Computed values

According to transition-state theory on r²SCAN+rVV10, the reaction TiBr4 → TiBr3* + Br* on clean TiN(100) (lateral cell area 1.16 nm², under 10 Pa of gas) (remark: this method missed its lab check on sticking probabilities) has an Arrhenius activation energy referenced to the adsorbed state at 250 °C of 0.98 eV, a log10 of the prefactor of the reaction from the adsorbed state in s⁻¹ at 250 °C of 13.3, a log10(k/s⁻¹) from the adsorbed state at 250 °C of 3.8, a log10(k_rev/s⁻¹) at 250 °C of 10.6 and a log₁₀ of the forward reaction rate per surface site (s⁻¹) at 250 °C, back reaction ignored of 3.6. At the rev-vdW-DF2//r²SCAN+rVV10 level, the reaction Al(iBu)3 → C12H26Al* + H* (by C-H scission; Al(iBu)3 = triisobutylaluminium) at a full inhibitor layer of butanethiol (bound by BuSH → C4H9S* + ½ H2; 6.1 per nm²), less one molecule per cell, on bare W(110) (1.48 nm² cell) (remark: not checked against measurements; the reference layer relaxed to a lower form) shows a reaction energy before product desorption, relative to the separated reactants of 0.33 eV. At the HSE06-D3(BJ)//r²SCAN+rVV10 level, the reaction MoO2Cl2 → MoO2Cl* + Cl* at a full inhibitor layer of (dimethylamino)trimethylsilane (bound by SiMe3(NMe2) + F* → C2H6N* + SiC3H9F; 2.5 per nm²) on amorphous HfO2 slab terminated by 6.7 F per nm² (cell footprint 1.19 nm²) (remark: not checked against measurements; one patch of a glass that a learned potential made; the slab has a lower form) shows a reaction energy before product desorption, relative to the separated reactants of -1.37 eV. According to ωB97M-V//r²SCAN+rVV10, HfCl4 adsorbed on a full inhibitor layer of octylphosphonic acid (bound by OctPO3H2 + OH* → PC8H18O3* + H2O; 4.1 per nm²) on non-crystalline SiO2 with 4.1 surface OH groups per square nanometer (cell footprint 1.45 nm²) (remark: not checked against measurements; one patch of a glass that a learned potential made; the slab has a lower form) has a molecular adsorption energy (negative if bound) of -0.55 eV. According to transition-state theory on r²SCAN+rVV10, the reaction Ru(EtCp)2 → C14H17Ru* + H* (by C-H scission, with the H going to the surface's O; Ru(EtCp)2 = bis(ethylcyclopentadienyl)ruthenium) at a full inhibitor layer of butanethiol (bound by BuSH → C4H9S* + ½ H2; 5.7 per nm²), less one molecule per cell, on O-precovered Ru(0001) (θ = 0.25 ML, hcp hollows, 2×2 structure) (lateral cell area 1.76 nm², under 10 Pa of gas) (remark: not checked against measurements; from a constrained structure, not a true saddle; the inhibitors move aside, over an unknown barrier; the reference layer relaxed to a lower form; with estimated vibrations) has a log10 of the prefactor of the reaction from the adsorbed state in s⁻¹ at 250 °C of 13.5 and a log10(k/s⁻¹) from the adsorbed state at 250 °C of -19.3. According to r²SCAN+rVV10, the reaction Ru(tmm)(CO)3 → Ru(CO)3* + tmm* (Ru(tmm)(CO)3 = tricarbonyl(trimethylenemethane)ruthenium) at a full inhibitor layer of octylphosphonic acid (bound by OctPO3H2 → PC8H18O3* + ½ H2; 5.4 per nm²) on bare Cu(111) (1.48 nm² cell) (remark: not checked against measurements; a structure isn't fully relaxed; a surface atom is drawn up, over an unknown barrier; from a constrained structure, not a true saddle; its electronic state is in doubt; the inhibitors move aside, over an unknown barrier) has a transition-state energy relative to the separated reactants of 4.42 eV, an activation barrier from the adsorbed state of 4.76 eV and an increase in TS energy caused by the inhibitor, relative to the uninhibited surface, each at its best site of 4.96 eV.